Calculated properties

Q: What does LAK on r²SCAN geometries give for a Ga atom (bonded to 5 O; 2.08 Å from the defect) at an O vacancy (charge 0; the missing O was bonded to 2 In and 2 Ga; nearest metals In at 1.8 Å, Ga at 2.1 Å, Ga at 2.1 Å, In at 2.6 Å and Ga at 3.3 Å) in amorphous In-Ga-O with In:Ga = 1:2 (remark: such values missed their lab check; a learned potential made the glass)?
A: The quadrupole coupling C_Q of ⁷¹Ga is 30.4 MHz.

Q: What does RPBE on r²SCAN geometries give for Y migration by the vacancy mechanism in IrO2 (P42/mnm) (on Ir's site, paired with a vacancy of Ir, rich limits set by the pure elements or spontaneous vacancies, ignoring other compounds) (remark: the same calculation in r2SCAN missed its lab check; a structure wasn't relaxed in its final electronic state; diffusion in real samples may be far faster)?
A: The activation energy of diffusion with equilibrium vacancies (Ir-rich) is 6.19 eV and the activation energy of diffusion with equilibrium vacancies (O-rich) is 4.36 eV.

Task: estimate the PBEsol ΔSCF on r²SCAN+rVV10 geometries result for a surface Hf atom (bonded to 3 O and 4 F, and to N of the adsorbate; 2.6 Å below the adsorbate-free surface's top heavy atom) beside intact adsorbed SiMe2(NMe2)2 on amorphous HfO2 with 6.7 F per nm² (coverage 0.84 per nm²) (remark: its lab check passed, but had no case like this; one small patch, and a learned potential made the glass; the surface is metastable, as it has a lower form; less sure for a transition metal in a compound).
Answer: core-level Hf 4f7/2 binding-energy shift (relative to the substrate's own line) 0.76 eV

Task: estimate the r²SCAN result for an In atom (bonded to 5 O at 2.07 to 2.33 Å) in amorphous multicomponent oxide with In, Ga and Zn cations in a mole ratio of 4:1:1 (pristine structure from quench run 7) (remark: such values missed their lab check, which had only other elements; a learned potential made the glass).
Answer: quadrupole coupling C_Q of ¹¹⁵In 81 MHz and field-gradient asymmetry η 0.24

Q: What does HSE06 on r²SCAN geometries give for an O atom (neighbours Zn at 1.89 Å (which has 4 O), Zn at 1.94 Å (4 O), Zn at 1.96 Å (3 O), Zn at 2.04 Å (5 O); 2.79 Å from the defect) at interstitial H (charge -1; as H on metal; nearest metals Zn at 1.7 Å, Zn at 1.7 Å, Zn at 2.9 Å, Zn at 3.1 Å and Zn at 3.2 Å) in amorphous In-Zn-O with In:Zn = 1:5 (remark: such values missed their lab check; a learned potential made the glass; usually not the lowest form at this charge)?
A: The quadrupole coupling C_Q of ¹⁷O is 2.51 MHz and the field-gradient asymmetry η is 0.72.

Q: What does optB88-vdW//rev-vdW-DF2 give for Al(CH3)2/F-covered γ-TiAl(110) (Al-terminated, 17.5 F/nm²) (simulation cell of 1.37 nm² in the surface plane) (remark: the same calculation in rev-vdW-DF2 missed its lab check on clean surfaces; the surface itself rearranges; the layer has a lower arrangement that the search missed; the search may have missed a lower arrangement of the layer; may include a further rebuilding of the surface)?
A: The formation energy (against Al(s), CH4(g) and H2(g)) is -0.28 eV.

Q: What does harmonic transition-state theory on rev-vdW-DF2 give for the reaction MoOF4* → MoF4* + O* on Mo(110) precovered with 10.7 NH per nm² (1.12 nm² cell) (remark: this method missed its lab check on clean surfaces' barriers; the barrier may be too high, as the path starts above the reactants' lowest state; the layer rearranges into a higher form than its reference, and a lower one may exist; no saddle, and the path may rise further; may be too fast, as any rise to the separated fragments isn't counted)?
A: The log10 of the forward rate constant in s⁻¹ (200 °C) is 2.2, the log10 of the forward rate constant in s⁻¹ (300 °C) is 4.1, the log10 of the forward rate constant in s⁻¹ (400 °C) is 5.4 and the log10 of the reaction probability per collision from the gas (300 °C, if the layer doesn't block it) is 0.0.

Q: What does r²SCAN+rVV10 give for a shorted FeCAP made of (001)-oriented Pca21 ZrO2 and (111)-oriented, nitrogen-terminated TiN electrodes (8 cation layers, rock-salt TiN strained to match the film, abrupt interfaces, single domain, polarization referenced to cubic fluorite) (remark: not checked against measurements; an electrode reconstructed)?
A: The out-of-plane electric field in the film (negative if it opposes the polarization) is 9.1 MV/cm.

Q: What does r²SCAN give for V at the coincidence interface of Mo(001) with TiN(001) (one solute atom per 0.79 nm², matched at 8:9 surface cells, rotated by 45°, TiN strained by -0.7% and -0.7%) (remark: not checked against measurements; an idealized interface, with no sites tried inside the TiN)?
A: The segregation energy from a substitutional site in bulk Mo (negative if bound) (most stable site) is -0.21 eV.

Q: What does r²SCAN + transition-state theory give for one Cl atom replacing one O atom in amorphous In-Zn oxide (In:Zn atomic ratio 1:2) (site mean) (remark: a learned potential made the glass; not checked against measurements; a lower hop is often missed; one hop doesn't show how mobile it is)?
A: The log10 of the lowest-barrier hop's rate per second (charge +1, Cl moves to another place, at 100 °C) is -13.0, the log10 of the lowest-barrier hop's rate per second (charge +1, Cl moves to another place, at 250 °C) is -5.5 and the log10 of the lowest-barrier hop's rate per second (charge +1, Cl moves to another place, at 400 °C) is -1.4.

Task: estimate the rev-vdW-DF2 result for the reaction H2* + Br* → HBr* + H* on Si-terminated ZrSi2(021) (axes c < a < b).
Answer: H-H distance in the transition state (breaking bond) 0.91 Å, H-Br distance in the transition state (forming bond) 1.82 Å, magnitude of the transition state's imaginary frequency (rigid slab) 49 cm-1, net Bader charge on the adsorbate in the transition state -0.65 e and zero-point correction to the forward barrier -0.08 eV

Q: What does PBEsol on r²SCAN+rVV10 geometries give for a free-standing ZrO2 slab (parent phase: polar orthorhombic Pca21, orientation: (101), cation layers: 8) (polarization along c, per 37 Å² cell: 3 H2O on each side, 1 H⁺ removed from the positive side and added to the negative side) (remark: not checked against measurements; the bare film is only metastable)?
A: The energy change from the bare film (per cell, taking up H2O, negative if favorable) is -9.124 eV.

Task: estimate the optB88-vdW//rev-vdW-DF2 result for the reaction Ta(NH3)Cp2* → Ta(NH2)Cp2* + H* on N-terminated ε-TaN(10-11) (remark: this method puts whole depositions too far uphill).
Answer: reaction energy (each species adsorbed separately) -1.44 eV

Q: What does BEEF-vdW on rescaled rev-vdW-DF2 geometries give for outward diffusion of Cl at the Al/Ni-terminated NiAl(110) surface (1.4 Cl atoms/nm², from its most stable site 2.15 to 4.3 Å deep to that on the surface) (remark: not checked against measurements; the saddle leads to a state with a displaced host atom; not the effective barrier, as the route passes a lower minimum that would trap the atom)?
A: The energy of the saddle point relative to the starting site (without zero-point energy) is 0.04 eV.

Task: estimate the r²SCAN result for a Cd interstitial in tetragonal Ta4N3 (No. 139) (ordered-vacancy NaCl-type structure).
Answer: Bader charge of Cd -0.82 e, magnetic moment of Cd 0 μB, relaxation volume 18.7 Å³, shortest Cd-Ta distance 2.45 Å and shortest Cd-N distance 3.06 Å

Task: estimate the r²SCAN+rVV10 result for Hf0.5Zr0.5O2:Sr (Pca2₁, 6.25% cation-site substitution, 3.12% of O sites vacant for charge balance) (coherent with the (111) plane of the polar phase at +2% biaxial strain, in its own most stable orientation, one SQS supercell (Hf15Zr15Sr2O62)) (remark: not checked against measurements; the best-oriented polar phase is strongly distorted).
Answer: shortest edge of the pseudocubic cell 5.109 Å, middle edge of the pseudocubic cell 5.137 Å and longest edge of the pseudocubic cell 5.267 Å

Q: What does PBEsol on HSE06 geometries give for a complex of Mg on the Al site and Si on the Al site in theta-Al2O3 (No. 12) (charge +1, spin 1/2, on the Al site with 4 O at a mean 1.77 Å and the Al site with 6 O at a mean 1.93 Å, about C1 symmetry, nucleus: Mg with 6 O at 1.98 to 2.12 Å, part of the defect, 2.12 Å from the atom with the most spin) (remark: HSE06, which gave the structure, may spread the hole too far)?
A: The quadrupole coupling eQVzz/h of ²⁵Mg is 3.83 MHz and the net spin on the atom (in its Voronoi cell) is -0.002 electrons.

Q: What does HSE06//r²SCAN+rVV10 give for the reaction I(g) → I(surface) on I-covered Ge(100) at 3.1 I atoms/nm², starting from the clean p(2×2) buckled-dimer surface (lateral cell area of 1.28 nm²) (remark: r2SCAN+rVV10 missed its lab check on metals)?
A: The mean reaction energy (from zero up to this coverage) is -2.50 eV.

Task: estimate the r²SCAN-D4//ωB97X-D3(BJ) result for the gas-phase dissociation V(SiMe3)Cl3 → VCl3 + SiMe3 (remark: not checked against measurements).
Answer: bond dissociation energy at 0 K 1.75 eV

Task: estimate the transition-state theory on r²SCAN+rVV10 result for an isolated Sb adatom at the A-type step (square microfacet) of Re(0001) (remark: this method missed its lab check on barriers; the prefactor is assumed, and may be tenfold off).
Answer: rate per path of descending the step by exchange (25 °C) 3.2 s⁻¹, rate per path of descending the step by exchange (100 °C) 700 s⁻¹, rate per path of descending the step by exchange (250 °C) 320000 s⁻¹ and rate per path of descending the step by exchange (400 °C) 9.4e+06 s⁻¹

Task: estimate the B2GP-PLYP-D3(BJ)//ωB97X-D3(BJ) result for the gas-phase dissociative ionization e⁻ + GeCl3(NMe2) → GeCl3 + NMe2⁺ (rearranged) + 2 e⁻ (remark: not checked against measurements).
Answer: thermochemical threshold energy at 0 K 8.88 eV

Task: estimate the LAK on r²SCAN geometries result for an O atom (bonded to 1 In and 2 Ga; 2.96 Å from the defect) at interstitial H (charge -1; as a hydroxyl; nearest metals Ga at 2.4 Å, In at 2.7 Å, In at 2.8 Å, Ga at 2.8 Å and In at 3.0 Å) in amorphous In-Ga-O with In:Ga = 2:1 (remark: such values missed their lab check; a learned potential made the glass; it may ionize in a larger cell; metals trap two of the electrons, and in HSE06 such forms are almost never as stable as charge +1).
Answer: quadrupole coupling C_Q of ¹⁷O 4.91 MHz

Task: estimate the r²SCAN+rVV10 result for (001)-oriented polar orthorhombic Hf0.5Zr0.5O2 (space group Pca2_1) between short-circuited (110)-oriented tungsten electrodes (8 cation planes thick, ordered alloy, bcc W strained to fit the film, abrupt single-domain model, polarization counted from cubic fluorite, polarized from bottom to top, with one added O atom in the top electrode, one per 79 Å², neutral cell) (remark: not checked against measurements).
Answer: distance from the added O to the nearest W (after relaxation) 1.97 Å

Q: What does optB86b-vdW on r²SCAN geometries give for Na diffusing interstitially in hexagonal VN (No. 187) (remark: not checked against measurements; a structure wasn't relaxed in its final electronic state)?
A: The migration barrier (along [001]) is 0.45 eV, the migration barrier (in all three dimensions) is 1.10 eV and the solution energy at the highest saddle (against bulk Na) is 11.95 eV.

Task: estimate the HSE06 (relaxed in HSE06) + transition-state theory with r²SCAN prefactors result for low-density a-InGaZnO4 (5.53 g/cm³) with interstitial H (structure 4, 168 atoms per cell) (remark: a learned potential made the glass; the activation energy is too high, to judge by measurements; corrected for the glass's own relaxation).
Answer: log10 of the diffusivity's Arrhenius prefactor in cm²/s (charge +1, 100 to 400 °C) -1.3

Task: estimate the binary-encounter-Bethe (BEB) theory on G0W0 levels//ωB97X-D3(BJ) result for gaseous Sb(OEt) (name: ethoxoantimony) (remark: not checked against measurements).
Answer: total electron-impact ionization cross section at 50 eV 12.1 Å², total electron-impact ionization cross section at 70 eV 12.5 Å², total electron-impact ionization cross section at 100 eV 11.9 Å², total electron-impact ionization cross section at 200 eV 9.25 Å², total electron-impact ionization cross section at 500 eV 5.34 Å² and total electron-impact ionization cross section at 1000 eV 3.22 Å²

Q: What does r²SCAN-D4//ωB97X-D3(BJ) give for the gas-phase dissociative ionization e⁻ + V(tBu)Cl3 → V(tBu)Cl2⁺ + Cl + 2 e⁻ (remark: not checked against measurements)?
A: The thermochemical threshold energy at 0 K is 11.30 eV.

Q: What does r²SCAN give for an Ag interstitial in trigonal NbLiO3 (remark: the guest may have taken a host atom's site; this charge state isn't settled)?
A: The Bader charge of the Ag atom (defect charge +3) is 1.25 e.

Task: estimate the r²SCAN+rVV10 result for a Rh adatom on Nb(110) (remark: this method missed its lab check on barriers).
Answer: hopping diffusion barrier in the easiest direction 0.490 eV

Q: What does HSE give for V_Ga + H near the Al2O3/GaN(0001) interface (3.4 Å into the GaN from its (0001) gallium-face interface with Al2O3 (interface 1)) (remark: one site in one model)?
A: The net spin moment (charge state -2) is 0.00 μB, the length of the H atom's shortest bond, to N (charge state -2) is 1.030 Å and the intrinsic atomic orbital (IAO) charge of the H atom (charge state -2) is 0.34 e.

Task: estimate the DD-PBE0 on HSE06 geometries result for Li on Ga's site next to Sn on Ga's site in β-Ga2O3 (C2/m) (charge 0, spin 1/2, on the Ga site with 6 O at a mean 2.00 Å and the Ga site with 6 O at a mean 2.00 Å, about C1 symmetry, nucleus: Li with 6 O at 1.97 to 2.16 Å, part of the defect, 2.15 Å from the atom with the most spin).
Answer: isotropic ⁷Li hyperfine coupling a -1.47 MHz, axial ⁷Li hyperfine coupling b (A∥ = a + 2b) 2.56 MHz, quadrupole coupling eQVzz/h of ⁷Li -0.14 MHz and net spin on the atom (in its Voronoi cell) 0.000 electrons

Q: What does B3LYP-D4/C-PCM give for the third transition state in the aqueous cleavage of the Si-N bond of Si(CH3)2(NH2)-NHSiH3 (a cluster model of SiCN) by two HF (3 further explicit waters, etchant at 1 mol/L, its parts already together, associative path; at this point: Si-N breaks)?
A: The Si-N distance (bond to the leaving group) is 2.557 Å and the magnitude of the imaginary frequency is 64 cm-1.